r2SCAN run on β-Ga2O3, substitutional P on the O site, -1 charge state, on the oxygen site with 3 gallium neighbors between 1.84 and 1.94 Å finished: Bader charge of Ga (one atom 2.2 Å from the defect's centre) = 1.59 e, Bader charge of Ga (mean over 2 atoms 2.3 Å from the defect's centre) = 1.75 e, Bader charge of Ga (mean over 2 atoms 2.7 Å from the defect's centre) = 1.88 e, Bader charge of O (mean over 4 atoms 2.8 Å from the defect's centre) = -1.31 e, Bader charge of O (one atom 2.9 Å from the defect's centre) = -1.31 e, Bader charge of O (mean over 3 atoms 3.2 Å from the defect's centre) = -1.30 e